Simulation summary

Calculations on CHOH on Ru(0001) with 1.9 preadsorbed MeCp ligands per nm² (surface cell area 1.59 nm²) with rev-vdW-DF2 (remark: an adsorbed state may be short-lived) yield a shortest bond from adsorbate C to surface Ru of 2.05 Å, a shortest bond from adsorbate O to surface Ru of 2.24 Å, a C-H bond length within the adsorbate of 1.11 Å, a C-O bond length within the adsorbate of 1.50 Å and a O-H bond length within the adsorbate of 0.98 Å.